First-principles data

orthorhombic HfZrTi<sub>2</sub>Si<sub>8</sub> (space group Pmm2), neutral Ti vacancy defect (site 1 of 2), 48-atom simulation cell, with respect to the elemental phases by PET-OMat-S (machine-learned potential) -> ΔE<sub>f</sub> 3.03 eV
orthorhombic BaAu<sub>2</sub>GaGe (space group Cmme), Cu-for-Ga substitution, 1/6 substitution by PBEsol (remark: doubtful) -> energy of substitution 0.96 eV
orthorhombic RbKC<sub>2</sub> (space group Pnma), (010) slab, 14.3 Å thick film by LDA -> ionization potential 3.84 eV
orthorhombic Sc<sub>3</sub>Cu (space group Pnma) by MACE-MPA-0 (machine-learned potential) -> atomic volume 20.8 A^3/atom